First-principles data

Compound	Case	Functional	Remark	Result
bare W(110) slab	pentakis(dimethylamido)tantalum adsorbed on a full inhibitor layer of (dimethylamino)trimethylsilane (bound by SiMe3(NMe2) → SiC5H14N* + ½ H2; 2.0 per nm²), less one molecule per cell,, 1.48 nm² periodic slab, gas held at 10 Pa	transition-state theory on r2SCAN+rVV10	not checked against measurements; its electronic state is in doubt; with estimated vibrations	log10 of the equilibrium site occupancy (fraction of sites) by the intact molecule at 250 °C, neglecting reactions -3.8
bare Ru(0001) slab	HfCl4 adsorbed on a full inhibitor layer of acetylacetone (enol) (bound by Hacac → C5H7O2* + ½ H2; 2.5 per nm²), 1.57 nm² periodic slab, gas held at 10 Pa	transition-state theory on r2SCAN+rVV10	not checked against measurements; with estimated vibrations	log10 of the equilibrium site occupancy (fraction of sites) by the intact molecule at 250 °C, neglecting reactions -1.3
amorphous SiO2 surface with an OH density of 4.1 nm⁻²	tetrakis(dimethylamido)hafnium adsorbed on a full inhibitor layer of 2,2,6,6-tetramethyl-3,5-heptanedione (enol) (bound by Hthd + OH* → C11H19O2* + H2O; 1.4 per nm²), 1.45 nm² periodic slab, gas held at 10 Pa	transition-state theory on HSE06-D3(BJ)//r2SCAN+rVV10	not checked against measurements; one patch of a glass that a learned potential made; the reference layer relaxed to a lower form; the slab has a lower form; with estimated vibrations	log10 of the equilibrium site occupancy (fraction of sites) by the intact molecule at 250 °C, neglecting reactions -7.5
amorphous Al2O3 surface with an OH density of 7.2 nm⁻²	butylamine adsorbed, 1.11 nm² periodic slab, gas held at 10 Pa	transition-state theory on ωB97M-V//r2SCAN+rVV10	not checked against measurements; one patch of a glass that a learned potential made; the slab has a lower form	log10 of the equilibrium site occupancy (fraction of sites) by the intact molecule at 250 °C, neglecting reactions 0.0
H-terminated Si0.5Ge0.5(100)-(2×1) (one H per dimer atom)	aniline adsorbed, 1.22 nm² periodic slab, gas held at 10 Pa	transition-state theory on ωB97M-V//r2SCAN+rVV10	not checked against measurements; one random arrangement of the alloy	log10 of the equilibrium site occupancy (fraction of sites) by the intact molecule at 250 °C, neglecting reactions -8.2
Cu2O(100) with 5.6 bridging OH per 100 Å² (model for the native oxide on copper)	tetrakis(dimethylamido)hafnium adsorbed on a full inhibitor layer of acetic acid (bound by AcOH + OH* → C2H3O2* + H2O; 5.6 per nm²), 1.43 nm² periodic slab, gas held at 10 Pa	transition-state theory on optB88-vdW//r2SCAN+rVV10	not checked against measurements; with estimated vibrations	log10 of the equilibrium site occupancy (fraction of sites) by the intact molecule at 250 °C, neglecting reactions -14.2
bare C54-TiSi2(001)	tetrakis(dimethylamido)hafnium adsorbed on a full inhibitor layer of 3-hexyne (bound by hexyne → C6H9* + H*; 2.6 per nm²), 1.57 nm² cell, gas at 10 Pa	transition-state theory on optB88-vdW//r2SCAN+rVV10	not checked against measurements; the slab has a lower form; with estimated vibrations	log10 of the equilibrium site occupancy (fraction of sites) by the intact molecule at 250 °C, neglecting reactions -8.1
amorphous Si3N4 with 4.3 NH2 and 4.3 NH per nm²	(cyclopentadienyl)tris(dimethylamido)hafnium adsorbed on a full inhibitor layer of butyltrihydroxysilane (bound by Si(nBu)(OH)3 + NH2* → SiC4H11O3* + NH3; 3.4 per nm²), 1.16 nm² cell, gas at 10 Pa	transition-state theory on HSE06-D3(BJ)//r2SCAN+rVV10	not checked against measurements; one patch of a glass that a learned potential made; the slab has a lower form; with estimated vibrations	log10 of the equilibrium site occupancy (fraction of sites) by the intact molecule at 250 °C, neglecting reactions -9.4
bare TiN(100)	tricarbonyl(cycloheptatriene)molybdenum adsorbed on a full inhibitor layer of butylphosphonic acid (bound by BuPO3H2 → PC4H10O3* + ½ H2; 5.6 per nm²), 1.78 nm² cell, gas at 10 Pa	transition-state theory on rev-vdW-DF2//r2SCAN+rVV10	not checked against measurements; with estimated vibrations	log10 of the equilibrium site occupancy (fraction of sites) by the intact molecule at 250 °C, neglecting reactions -11.2
bare Mo(110) slab	iodoethane adsorbed, 1.12 nm² periodic slab, gas held at 10 Pa	transition-state theory on r2SCAN+rVV10	-	log10 of the equilibrium site occupancy (fraction of sites) by the intact molecule at 250 °C, neglecting reactions 0.0
pristine amorphous HfO2	MoOCl4 adsorbed, 1.19 nm² periodic slab, gas held at 10 Pa	transition-state theory on optB88-vdW//r2SCAN+rVV10	not checked against measurements; one patch of a glass that a learned potential made; the adsorbed molecule has a nearly broken bond	log10 of the equilibrium site occupancy (fraction of sites) by the intact molecule at 250 °C, neglecting reactions 0.0
hydroxylated monoclinic ZrO2 (-111) surface with a bridging OH density of 4.5 nm⁻²	H2 adsorbed on a full inhibitor layer of 3-hexyne (bound by hexyne + H* → C6H11*; 3.0 per nm²), 1.33 nm² periodic slab, gas held at 10 Pa	transition-state theory on r2SCAN+rVV10	this method missed its lab check on layers' densities and losses	log10 of the equilibrium site occupancy (fraction of sites) by the intact molecule at 250 °C, neglecting reactions -9.6
(0001) face of 4H-SiC with a single hydrogen atom on every outermost silicon	MoO2Cl2 adsorbed, 0.98 nm² periodic slab, gas held at 10 Pa	transition-state theory on r2SCAN+rVV10	not checked against measurements; on the hexagonally stacked one of this polytype's two terraces	log10 of the equilibrium site occupancy (fraction of sites) by the intact molecule at 250 °C, neglecting reactions -10.3
Si(100)-p(2×2) (bare surface, buckled dimers)	GeCl4 adsorbed, 1.18 nm² periodic slab, gas held at 10 Pa	transition-state theory on HSE06-D3(BJ)//r2SCAN+rVV10	not checked against measurements; a lower, reacted state exists	log10 of the equilibrium site occupancy (fraction of sites) by the intact molecule at 250 °C, neglecting reactions -6.3
bare Cu(111)	tetrakis(dimethylamido)hafnium adsorbed on a full inhibitor layer of benzotriazole (bound by benzotriazole → C6H4N3* + ½ H2; 4.7 per nm²), less one molecule per cell,, 1.48 nm² cell, gas at 10 Pa	transition-state theory on optB88-vdW//r2SCAN+rVV10	not checked against measurements; with estimated vibrations	log10 of the equilibrium site occupancy (fraction of sites) by the intact molecule at 250 °C, neglecting reactions -7.5
amorphous TiO2 surface with an OH density of 4.1 nm⁻²	bis(cyclopentadienyl)ruthenium adsorbed, 1.46 nm² periodic slab, gas held at 10 Pa	transition-state theory on rev-vdW-DF2//r2SCAN+rVV10	not checked against measurements; one patch of a glass that a learned potential made	log10 of the equilibrium site occupancy (fraction of sites) by the intact molecule at 250 °C, neglecting reactions -4.4
bare Ir(111) slab	RuO4 adsorbed, 1.02 nm² periodic slab, gas held at 10 Pa	transition-state theory on rev-vdW-DF2//r2SCAN+rVV10	this method missed its lab check on desorption; a lower, reacted state exists	log10 of the equilibrium site occupancy (fraction of sites) by the intact molecule at 250 °C, neglecting reactions 0.0
a-WO3 surface (4.1 OH nm⁻²) representing the native oxide of tungsten	H2O adsorbed on a full inhibitor layer of acetic acid (bound by AcOH + OH* → C2H3O2* + H2O; 3.4 per nm²), 1.46 nm² periodic slab, gas held at 10 Pa	transition-state theory on HSE06-D3(BJ)//r2SCAN+rVV10	r2SCAN+rVV10 missed its lab check on layers' densities and losses; one patch of a glass that a learned potential made	log10 of the equilibrium site occupancy (fraction of sites) by the intact molecule at 250 °C, neglecting reactions -4.4
amorphous Si2N2O surface terminated with 1.7 NH2, 3.4 OH and 3.4 NH groups per nm²	SnCl4 adsorbed, 1.18 nm² periodic slab, gas held at 10 Pa	transition-state theory on r2SCAN+rVV10	not checked against measurements; one patch of a glass that a learned potential made; the slab has a lower form	log10 of the equilibrium site occupancy (fraction of sites) by the intact molecule at 250 °C, neglecting reactions -2.1
amorphous MoO3 with 4.1 OH per nm² (a model of molybdenum's native oxide)	MoO2Cl2 adsorbed on a full inhibitor layer of aniline (bound by aniline + OH* → C6H6N* + H2O; 2.7 per nm²), less one molecule per cell,, 1.46 nm² cell, gas at 10 Pa	transition-state theory on HSE06-D3(BJ)//r2SCAN+rVV10	not checked against measurements; a structure isn't fully relaxed; one patch of a glass that a learned potential made; with estimated vibrations	log10 of the equilibrium site occupancy (fraction of sites) by the intact molecule at 400 °C, neglecting reactions -4.7
bare Pt(111) slab	HfCl4 adsorbed on a full inhibitor layer of acetic acid (bound by AcOH → C2H3O2* + ½ H2; 7.2 per nm²), less one molecule per cell,, 1.67 nm² periodic slab, gas held at 10 Pa	transition-state theory on optB88-vdW//r2SCAN+rVV10	not checked against measurements; with estimated vibrations	log10 of the equilibrium site occupancy (fraction of sites) by the intact molecule at 250 °C, neglecting reactions -3.4
amorphous Ta2O5 surface with an OH density of 4.7 nm⁻²	tricarbonyl(trimethylenemethane)ruthenium adsorbed on a full inhibitor layer of acetylacetone (enol) (bound by Hacac + OH* → C5H7O2* + H2O; 3.1 per nm²), less one molecule per cell,, 1.27 nm² periodic slab, gas held at 10 Pa	transition-state theory on ωB97M-V//r2SCAN+rVV10	not checked against measurements; one patch of a glass that a learned potential made; the slab has a lower form; with estimated vibrations	log10 of the equilibrium site occupancy (fraction of sites) by the intact molecule at 250 °C, neglecting reactions -6.0
(0001) facet of wurtzite-type ZnO bearing 5.6 bridging hydroxyl (OH) groups per square nanometer	RuO4 adsorbed, 1.08 nm² periodic slab, gas held at 10 Pa	transition-state theory on optB88-vdW//r2SCAN+rVV10	not checked against measurements; includes a rearrangement of the surface; the polar slab has an unscreened field	log10 of the equilibrium site occupancy (fraction of sites) by the intact molecule at 250 °C, neglecting reactions -3.8